YSc3GaN5 (yttrium scandium gallium nitride) [#160], lattice parameters set to YSc3InN5 values by PBE -> lowest optical phonon at the zone centre (negative if imaginary) 46.61 cm⁻¹